[r²SCAN+rVV10] Cl-adsorbed InP(110) (θ = 16.3 Cl/nm², initially adsorbate-free surface), in-plane supercell area: 1.47 nm2 (remark: a rebuilt layer, which a real surface needn't reach; from a provisional projection): baseline mean ICOHP per surviving In–P back bond, prior to modification, surface In that goes on to bond 1 added Cl = -4.35 eV, mean ICOHP per intact In–P back bond in the modified surface, surface In carrying 1 added Cl = -4.64 eV
[r²SCAN] α-aluminum oxide, As_O defect, charge state +1 (remark: such values missed their lab check): initial-state O 1s core-level binding energy shift relative to the pristine crystal for an atom 3.0 Å from the defect center (2nd highest value among 3 inequivalent site types at that distance) = 0.51 eV, initial-state O 1s ΔBE referenced to the defect-free host (1 atom, distance to defect center 3.0 Å, algebraic maximum over 3 nonequivalent sites at that distance) = 0.66 eV, initial-state chemical shift of the oxygen 1s binding energy for one atom 3.3 Å from the centre of the defect, referenced to the perfect lattice = 0.93 eV, initial-state chemical shift of the oxygen 1s binding energy for one atom 4.4 Å from the centre of the defect, referenced to the perfect lattice = 0.89 eV
[RPBE//rev-vdW-DF2] reaction Ru(tmm)(CO)3* → Ru(CO)3* + tmm* on Ru(0001) precovered with 10.1 O per nm², 1.59 nm² cell, tmm: trimethylenemethane (remark: the barrier may be far too high, as the path may not begin at the reactant's lowest pose; DFT didn't follow the whole path; the reactant is unbound in this method, so this means little): energy barrier for the surface reaction from the adsorbed initial state = 1.71 eV
[PBEsol (partly with r²SCAN force constants) + T-matrix and Boltzmann transport] zinc-blende boron phosphide in F-43m, Mg_B defect, defects of charge -1 at 1 × 10²⁰ cm⁻³, no scattering by free electrons or holes (remark: the same calculation in r2SCAN missed its lab check on dopants that give free carriers): lattice thermal conductivity at 300 K with defect scattering from the mass difference only = 403 W m⁻¹ K⁻¹, lattice thermal conductivity at 300 K with defect scattering from force-constant changes only = 172 W m⁻¹ K⁻¹
[PBEsol ΔSCF on r²SCAN+rVV10 geometries] clean amorphous InGaZnO4, surface Zn atom (bonded to 3 O; 1.9 Å below the surface's top heavy atom; one of 2 alike) (remark: its lab check passed, but had no case like this; one small patch, and a learned potential made the glass; its calibration, in a metal, may not carry over): Zn 2p3/2 XPS binding energy on the vacuum scale with single-line experimental calibration = 1027.95 eV
[RPBE//rev-vdW-DF2] decomposition of surface-bound CH3C(CH)OH to surface-bound CH3C(C)OH and hydrogen adatom on Ir(211) (remark: not checked against measurements): ΔE_rxn (species adsorbed separately) = -0.14 eV
[rev-vdW-DF2] gaseous AlC4H13N2 in the saturated vapor over solid Al2(C2H7N2)2(Me)4 (C2H7N2 has SMILES CN(C)[NH-]), molecular solid of P-1 symmetry, primitive cell containing 1 formula unit, packing assumed from the corresponding gallium compound (remark: this method missed its lab check on differences between like compounds; melting and decomposition are ignored; this method overstates metal-organics' vapor pressures, on average over tenfold; a very soft mode may overstate the entropy and pressure; this functional's sublimation energies depend on the pseudopotentials): gas-phase mole fraction at the 1 Torr saturation temperature = 3.8e-09
[transition-state theory on HSE06-D3(BJ)//r²SCAN+rVV10] amorphous HfO2 with 6.7 OH per nm², reaction OH* + nPrCOOH → C4H7O2* + H2O (nPrCOOH = butanoic acid), 1.19 nm² cell, gas at 10 Pa (remark: not checked against measurements; an upper limit; one patch of a glass that a learned potential made; other bonds change too; with estimated vibrations): kB T² d ln k_des/dT for the gaseous product at 250 °C = 1.08 eV, lg(k_des/s⁻¹) for gaseous product desorption, T = 250 °C = 6.0
[transition-state theory on RPBE] a single Ru adatom on Co(0001) with Ag in a quarter of its top layer (remark: not checked against measurements; the added element's arrangement is assumed): Γ_hop per path in the easiest direction at 25 °C = 4.1e-08 s⁻¹, Γ_hop per path in the easiest direction at 100 °C = 0.00040 s⁻¹, Γ_hop per path in the easiest direction at 250 °C = 15 s⁻¹, Γ_hop per path in the easiest direction at 400 °C = 4900 s⁻¹
[r²SCAN+rVV10] initially bare monoclinic ZrO2(-111), after replacing 0.8 O per nm² by 2 Br each, reaction O(surface) + Br2(g) → 2 Br(surface) + 1/2 O2(g), 1.33 nm² cell (remark: not checked against measurements): mean energy change of the reaction on going from zero to this coverage = -1.10 eV
[transition-state theory on optB88-vdW//r²SCAN+rVV10] pristine W(110), reaction HfCp(NMe2)3 → C11H22HfN3* + H* (by C-H scission; HfCp(NMe2)3 = (cyclopentadienyl)tris(dimethylamido)hafnium) at a full inhibitor layer of 1,2,4-triazole (bound by triazole → C2H3N3*; 2.7 per nm²), 1.48 nm² slab cell, gas phase at 10 Pa (remark: not checked against measurements; a product has no bond to the surface, and might desorb; with estimated vibrations): log10 of the back-reaction rate constant in s⁻¹ at 250 °C = 10.9
[PBEsol ΔSCF on r²SCAN geometries] orthorhombic Hf0.5Zr0.5O2 between TiN(111) electrodes, Hf atom (bonded to 5 O at 2.07 to 2.56 Å and 1 N at 2.14 Å; bonded to the added N; 2.7 Å into the orthorhombic Hf0.5Zr0.5O2 from the electrode's outer plane that the polarization points away from) at N on O's site (1.4 Å outside the electrode's outer plane that the polarization points away from) in a stack (remark: atoms' shifts narrowly missed their lab check; one small model of the interface; the stack's own moments are left out; a final state screened by an electron from the metal, up to 1 eV under the poorly screened one; the oxide's binding energies are probably too high): offset of the solid's Fermi-referenced Hf 4f binding energy from the vacuum-referenced Hf 4f ionization energy of gaseous HfF4 = -8.96 eV
[r²SCAN] α-quartz silica in P3221, F_O–C_Si, charge +1, C1 symmetry, local vibrational mode: the highest of 4 (remark: its lab check passed, but had no case like this): ¹²C→¹³C isotope shift of the harmonic frequency for the defect's C atom = -39.6 cm⁻¹, change in harmonic vibrational frequency on ¹⁸O labelling of one ¹⁶O lying 1.27 Å from the C of the defect = -15.0 cm⁻¹
[GGA-PBEsol] TiO2:Ge (rutile, 7 Ge_Ti in 8 f.u.), one quasi-random cell, stress-free, space group Immm, the ideal rutile cell's axes a ≤ b (remark: the same calculation in PBEsol on the r2SCAN+rVV10 structure missed its lab check): ε∞,aa = 4.64, ε∞ along b = 4.64, ε∞ along c = 5.11
[ωB97M-V//ωB97X-D3(BJ)] gas-phase reaction WF6 + Si(OH)(CH3)(OSiH3)2 → W(OSi(CH3)(OSiH3)2)F5 + HF, second reactant: a molecular model of a silanol beside a methyl; surface modeled: a low-k organosilicate (remark: not checked against measurements): molar reaction enthalpy ΔrH at T = 298 K = -20.0 kJ/mol, Gibbs free energy of reaction at 100 °C and 1 bar = -8.2 kJ/mol, Gibbs free energy of reaction at 200 °C and 1 bar = -4.3 kJ/mol, Gibbs free energy of reaction at 300 °C and 1 bar = -0.4 kJ/mol, Gibbs free energy of reaction at 400 °C and 1 bar = 3.5 kJ/mol
[RPBE ΔSCF on r²SCAN+rVV10 geometries] clean (100)-oriented TiC surface, surface C atom (bonded to 6 Ti; 2.2 Å below the surface's top heavy atom; one of 13 alike) (remark: its lab check passed, but had no case like this): Fermi-referenced C 1s XPS binding energy calibrated to a single measured peak = 281.81 eV, carbon 1s core-electron binding energy shift (ΔCEBE) from the same level in the substrate = -0.01 eV
[HSE06-D3//r²SCAN+rVV10] EtOH adsorbed on β-Si3N4(0001) with 6.0 F and 6.0 NH per nm², coverage 0.67 per nm², intact (remark: not checked against measurements): adsorption energy E_ads (negative = exothermic) = -0.54 eV
[LAK on r²SCAN geometries] amorphous In-Ga-Zn oxide (In:Ga:Zn = 5:1:3), O atom (bonded to 1 In, 1 Ga and 2 Zn at 1.90 to 2.24 Å), defect-free, quenched sample 4 (remark: such values missed their lab check; a learned potential made the glass): ¹⁷O C_Q = 2.38 MHz
[GGA-PBEsol] single Ru adatom on one pseudomorphic layer of Co grown on Rh(111) (remark: not checked against measurements; it's partly embedded in the top layer; functionals disagree on its spin; the added element's arrangement is assumed): lowest-barrier direction's hop activation energy = 0.497 eV
[transition-state theory on CCSD(T)//PBE0-D3(BJ) with Lindemann falloff] gas-phase reaction Al(N(CH3)2)I2 → AlHI2 + CH3NCH2 (remark: the same calculation in ωB97M-V missed its lab check on main-group rates; the saddle lies below the separated products): log10 of the rate constant in s⁻¹ at 300 °C in 100 Pa of N2 = -1.9
[GGA-PBEsol] P42/nmc tetragonal HfO2, Er on 18.8% of cation sites, compensating O vacancies on 4.69% of O sites, fully relaxed, single Hf26Er6O61 SQS (remark: the same calculation in r2SCAN+rVV10 missed its lab check; the polar phase is strongly distorted; the tetragonal cell is distorted, and is tetragonal only on average; nearer to cubic than to tetragonal): ΔE vs. Pca2_1 = -45.3 meV per formula unit
[harmonic transition-state theory on rev-vdW-DF2] dissociation of adsorbed CH2NCH into adsorbed CH2N and CH on the Si-terminated (112) surface of tetragonal WSi2 (remark: this method missed its lab check on barriers; the barrier may be too low, as DFT didn't follow the whole path): base-10 logarithm of the forward reaction rate constant in s⁻¹ at 200 °C = -2.2, base-10 logarithm of the forward reaction rate constant in s⁻¹ at 300 °C = 0.5, base-10 logarithm of the forward reaction rate constant in s⁻¹ at 400 °C = 2.3
[rev-vdW-DF2] Ti(C6H6)(NH3) adsorbed on the N/Ti termination of TiN(100): Ti–N bond length in the adsorbate = 2.31 Å
[GGA-PBEsol] MgCo6Ge6 in P6/mmm, r2SCAN structure: average Fermi velocity = 4.69 ×10⁵ m/s